Calculated properties

Formula & Case & Functional & Remark & Solute segregation energy with respect to the most stable solute site in bulk Ru (negative for attraction) [eV] \\
\hline
S interstitial solute at the 70° (10 $\bar{6}$ $\bar{4}$ 1)/(8 $\bar{6}$ $\bar{2}$ $\bar{9}$) asymmetric GB in hcp-Ru & number 25 of 76 candidate sites, most stable first, ranked by a machine-learned force field, solute areal density 0.99 nm⁻² & GGA-PBEsol & not checked against measurements & -1.77 \\